Compound  Symmetry  System  Functional  Result
Y2CuGe4O12  P-1  at 300 K  r²SCAN  κph 4.1 W m⁻¹ K⁻¹; lattice thermal conductivity without isotope scattering 4.1 W m⁻¹ K⁻¹; lattice thermal conductivity at a grain size of 100 nm 3.0 W m⁻¹ K⁻¹; lattice thermal diffusivity 1.8 mm²/s; heat capacity at constant volume (Cv) 2.31 MJ/(m³ K); heat-capacity-weighted mean anharmonic linewidth relative to frequency (%) 2.1
CaIrSiO6  P-31c, trigonal  -  r2SCAN and HSE06  ε_inf 5.33; ε_ion 8.35; index of refraction 2.31; birefringence Δn 0.590; below-bandgap Fresnel reflectance 0.156; clamped-ion polarisability 14.9 Å³ per formula unit
RhBr3 (rhodium tribromide)  C2/m, monoclinic  -  r2SCAN and r2SCAN+rVV10  static relative permittivity 6.7
SnSi2S6  C2/c, monoclinic  absolute temperature 300 K  r²SCAN  lattice thermal conductivity κL of an individual 100 nm crystallite along the a axis 1.8 W m⁻¹ K⁻¹; grain-interior phonon thermal conductivity parallel to b at 100 nm grain size 1.7 W m⁻¹ K⁻¹; lattice thermal conductivity along the c axis within a single 100 nm grain 1.7 W m⁻¹ K⁻¹